At the DFT-r2SCAN level, a neutral Ir vacancy (site 3 of 3) in Ir3Rh (space group C2/m) (32-atom cell) shows a mean outward shift of the defect site's first shell of neighbours of -0.019 Å and a largest shift of a host atom of 0.033 Å. At the DFT-PBEsol level, a neutral vacancy on the tellurium sublattice (3-fold site) in NiCa2Te4O10Cl2 (space group P-1, no. 2) (38-site supercell) shows a mean outward shift of the defect site's first shell of neighbours of 0.263 Å and a largest shift of a host atom of 0.650 Å.